DFT results

r2SCAN+rVV10 predicts that hexagonal LaPuH2I4 (P-6m2) has a CBM effective mass of 10.00 mₑ. r2SCAN+rVV10 gives trigonal Sb2Se2BrCl (P3m1) a heat of formation of -0.53 eV/atom.